crystal & space group & system & theory & result \\
\hline
delafossite AgAlO2 & R-3m, rhombohedral & at 6 GPa & PBEsol & lowest zone-centre optic mode frequency (negative when imaginary) 95.83 cm-1; isotropic average of the lattice thermal conductivity tensor at room temperature 57.97 W/(m K); lattice contribution to the thermal conductivity normal to the c axis at room temperature 62.52 W/(m K); κL along the c axis at room temperature 48.87 W/(m K); isotopically pure lattice thermal conductivity κ_pure at room temperature, averaged over x, y and z 58.75 W/(m K) \\
SnTe & Pnma, orthorhombic & biaxial ε∥ = -2%, (100) plane & rVV10 & lowest zone-centre optic mode frequency (negative when imaginary) 11.83 cm-1 \\
Nb4CuGaC2 & P-6m2, hexagonal & - & SevenNet-0 (machine-learned potential) & lowest zone-centre optic mode frequency (negative when imaginary) 56.90 cm-1 \\
Se4O9 & R-3, rhombohedral & (0001) in-plane biaxial strain of -3%, no out-of-plane cell relaxation & r²SCAN+D3(BJ) & lowest zone-centre optic mode frequency (negative when imaginary) 80.32 cm-1 \\
CaMnRhP2 & I-4m2, tetragonal & - & r²SCAN & lowest zone-centre optic mode frequency (negative when imaginary) 172.8 cm-1 \\
Ba2InO3F & P4/nmm, tetragonal & - & PBEsol & lowest zone-centre optic mode frequency (negative when imaginary) 40.29 cm-1 \\
PdNi2AgSn2 & Cmmm, orthorhombic & biaxial ε∥ = +0.8%, (100) plane & HSE06 & lowest zone-centre optic mode frequency (negative when imaginary) 19.65 cm-1 \\
YAsSe4 & P-1, triclinic & at 0.5 GPa & r²SCAN+D3(BJ) & lowest zone-centre optic mode frequency (negative when imaginary) 53.67 cm-1 \\